Calculated properties

Crystal; Space group; Functional; Lowest Γ-point phonon frequency excluding acoustic modes (imaginary reported as negative) [cm⁻¹]
Pd7Ta; Fm-3m, #225; EAM (force field); 35.18